Compound  System  Theory  In–As_LG distance (LG: leaving group) [angstrom]  Length of the new In-F bond [angstrom]  new bond–leaving group bond angle [deg]
the second intermediate in the aqueous cleavage of the In-As bond of In(OH)2(H2O)-AsH2 (a cluster model of InAs) by HF  no further explicit waters, etchant at 1 mol/L, a path on which the metal first binds the new group; at this point: with the bond whole and a new group other than water on the metal  B3LYP-D4/C-PCM  2.677  2.104  94